DFT results

- slab model of the orthorhombic Pca21 Hf0.5Zr0.5O2 (100) surface (free-standing, 6 cation layers), P along c, Hf and Zr in alternate planes, 1×2 periodicity, bare slab, doping 2 Sc_Hf and 1 V_O per 51 Å², dopant sites in the first cation layer at the face with the lower vacuum level before doping: r²SCAN+rVV10 (remark: not checked against measurements) solution energy (taking up bixbyite Sc2O3 and giving off monoclinic HfO2) -0.044 eV per Sc, change on doping in the vacuum-level step (face with the higher vacuum level before doping minus face with the lower vacuum level before doping) 0.42 eV
- unsupported 6-cation-layer slab model of the rutile (P42/mnm) TiO2 (110) surface, Sc-doped on Ti sites in a 2×1 cell, 2 Sc and 1 O vacancy per 38 Å² cell, bare, dopants in the middle layers: LDA on r²SCAN+rVV10 geometries (remark: not checked against measurements) solution energy (taking up bixbyite Sc2O3 and giving off rutile TiO2) 1.129 eV per Sc, magnitude of the change on doping in the vacuum-level step 0.11 eV